Within DFT (LDA), CdNiSnSe$_4$ (space group I$\bar{4}$, #82) (lattice fixed to that of CdZnSnSe$_4$) is found to have a net magnetization of 0.27 μB per atom.

Ba$_2$AuBi (space group Fm$\bar{3}$m, #225) was studied in PBEsol+D3(BJ), where its heat of formation equals -0.87 eV/atom.

Within DFT-r2SCAN, TiCrC$_2$ (space group R3m, #160) is found to have a heat of formation of -0.43 eV/atom.

Co2NbSi2 (space group Fmmm) was studied in PET-OMat-S (machine-learned potential), where its V/N equals 12.9 Å3/atom.

Ge$_4$S$_2$SeTe (space group P4mm, #99) was studied in DFT-HSE06, where its electron band mass equals 0.22 mₑ.

TiV$_2$C$_2$ (space group C2/m, #12) was studied in HSE12s, where its calculated band gap equals 0.00 eV.

Within r²SCAN+rVV10, CsIn$_4$I$_5$ (space group I4/m, #87) is found to have a harmonic average of the effective mass of holes over crystal directions of 0.588 mₑ.

Within DFT-HSE06, NbO (space group Pm-3m) (+3% biaxial strain in the (110) plane, other dimensions held) (remark: without LO-TO splitting) is found to have a highest phonon wavenumber at q = 0 (without LO–TO splitting) of 447 cm⁻¹.

La$_2$PdCuGe$_2$ (space group P$\bar{6}$m2, #187) (uniaxially strained by +0.8% along [1$\bar{1}$00]) was studied in optB88-vdW, where its DOS within ~0.2 eV of E$_F$ equals 0.587 states/eV per atom.

NbPtGa (space group F$\bar{4}$3m, #216) (uniaxially strained by +1% along [001]) was studied in MS-PBEl, where its calculated band gap equals 0.61 eV.

Within DFT-PBEsol, Sc2GeTe (space group P63/mmc) is found to have a resistivity ρ at 300 K of 21.7 μΩ-cm.

CdZn$_3$Te$_2$S$_2$ (space group Amm2, #38) was studied in DFT-r2SCAN (remark: doubtful), where its ⟨ε$_∞$⟩ equals 6.779 and its mean long-wavelength refractive index equals 2.604.